According to r2SCAN, triclinic CdHgMg₄S₆ in P1 has an energy of formation of -1.27 eV per atom.
At the RPA@r2SCAN level, V2WNb2 in R-3m shows an energy of formation of 0.01 eV per atom.
At the vdW-DF-cx level, monoclinic GeMg₂SiSr₂ in P2₁/m (remark: doubtful: it includes the strain energy of another functional's geometry) shows an energy of formation of -0.58 eV per atom.
According to PET-OMat-S (machine-learned potential), hexagonal AlC₂InMo₄ in P6̄m2 has an energy of formation of -0.12 eV per atom.
According to r2SCAN, monoclinic AlInPSb in P2₁/m has an energy of formation of -0.15 eV per atom.
At the PBEsol level, monoclinic Mo₃V₂W₂ in C2/m shows an energy of formation of -0.10 eV per atom.
According to SCAN, orthorhombic F₈TaTl in Amm2 (remark: doubtful: it includes the strain energy of another functional's geometry) has an energy of formation of -2.77 eV per atom.
According to r2SCAN, tetragonal AsNbPb in P4/nmm has an energy of formation of 0.16 eV per atom.
At the PBEsol level, orthorhombic Ag₂BiIn₄SbTe₄ in C222 shows an energy of formation of -0.14 eV per atom.
According to HSE06, trigonal Al₂AsBN₂ in P3m1 has an energy of formation of -0.95 eV per atom.
According to rev-vdW-DF2, NbZrSTe3 in P3m1 has an energy of formation of -0.86 eV per atom.
According to r2SCAN, tetragonal Ga₄MnRu₃ in P4/mmm (remark: doubtful: it includes the strain energy of another functional's geometry) has an energy of formation of -0.33 eV per atom.
At the rev-vdW-DF2 level, monoclinic Ge₄PdPt₆Ru in Pm (remark: doubtful: it includes the strain energy of another functional's geometry) shows an energy of formation of -0.31 eV per atom.
According to r2SCAN+rVV10, monoclinic HfSe₄W in P2/m has an energy of formation of -0.86 eV per atom.
According to HSE06, orthorhombic Ag₃SiTe₄ in Pmn2₁ (remark: doubtful: it includes the strain energy of another functional's geometry) has an energy of formation of -0.13 eV per atom.
At the PBEsol level, Zn5HgSe6 in P1 shows an energy of formation of -0.45 eV per atom.